## SrRu2GeAs (space group I4mm)
r2SCAN results
bulk modulus: 89 GPa

## arsenopyrite-type rhodium diantimonide
r2SCAN results
bulk modulus: 114 GPa